DFT results

| crystal | space group | system | lab value | functional | remark | result |
|---|---|---|---|---|---|---|
| KLaHf2O6 | Pmm2 | - | - | PBE | doubtful | hole conductivity effective mass (directional harmonic mean) 2.180 m₀ |
| B6P | R-3m | +1% (10-10) biaxial strain | unstrained B6P (boron carbide type, R-3m): density 2.599 g/cm³ (300 K, pycnometric); unstrained B6P (rhombohedral, R-3m): a = 5.984, c = 11.85 Å | PBEsol | - | unit-cell edge length c 11.91 Å; ρ 2.580 g cm⁻³; mean nearest-neighbour (NN) spacing 1.770 Å; minimum distance from P to its nearest neighbors 1.909 Å; longest P bond length in the first coordination shell 1.921 Å; out-of-plane strain ε⊥ for the (10-10) orientation -0.353 % |
| Be3ZnS2Se2 | P3m1 | - | - | HSE06 | - | calculated Eg 4.10 eV |
| PbTe | P63/mmc | - | PbTe (rocksalt, Fm-3m): smallest direct gap 0.32 eV (300 K, direct) | PBEsol0 | - | calculated smallest valence-to-conduction band gap at the same k-point 2.091 eV |